RPBE ΔSCF on r2SCAN+rVV10 geometries run on clean c-TaN(100) with a distorted structure, surface Ta atom (bonded to 5 N, and to Cl of the adsorbate; 0.5 Å below the adsorbate-free surface's top heavy atom) beside adsorbed atomic Cl, coverage 0.65 × 10¹⁴ cm⁻² (remark: its lab check passed, but had no case like this; the thin slab distorts; the surface is metastable, as it has a lower form; the slab is probably too thin, so it may be 0.4 eV off; its calibration, in a metal, may not carry over) finished: core-level Ta 4f7/2 binding energy (from the Fermi level, calibrated to one measured line) = 23.89 eV
RPBE ΔSCF on r2SCAN+rVV10 geometries run on bare Ta(110) surface, surface Ta atom (bonded to 10 Ta, and to 2 C and Mo of the adsorbate; level with the adsorbate-free surface's top heavy atom; one of 2 alike) beside intact adsorbed Mo(CO)6, coverage 0.81 × 10¹⁴ cm⁻² (remark: its lab check passed, but had no case like this) finished: core-level Ta 4f7/2 binding energy (from the Fermi level, calibrated to one measured line) = 22.13 eV, core-level Ta 4f7/2 binding-energy shift (relative to the substrate's own line) = 0.56 eV
r2SCAN ΔSCF on r2SCAN+rVV10 geometries run on a-Ta2O5 with OH coverage of 4.7 nm⁻², surface Ta atom (bonded to 5 O, and to Br of the adsorbate; 1.9 Å below the adsorbate-free surface's top heavy atom) beside reacted HBr (split into Br (on Ta) and H (on O)), coverage 0.79 × 10¹⁴ cm⁻² (remark: its lab check passed, but had no case like this; one small patch, and a learned potential made the glass; the surface is metastable, as it has a lower form; its calibration, in a metal, may not carry over; other products may be lower; less sure for a transition metal in a compound) finished: core-level Ta 4f7/2 binding energy (from the vacuum level of the adsorbate-free surface, calibrated to one measured line) = 31.07 eV